crystal; space group; case; method; theoretical band-gap energy [eV]
PtAgCu2; Pmm2; -; DFT (PBEsol); 0.00
Zr7C3N4; C2/m, no. 12; -; DFT (PBEsol); 0.00
Ge5C7; Cm; -2.25% biaxial strain in the (010) plane, other dimensions held; DFT-LDA; 0.00
Nb2Cr2CN; P4mm, no. 99; -; SCAN; 0.00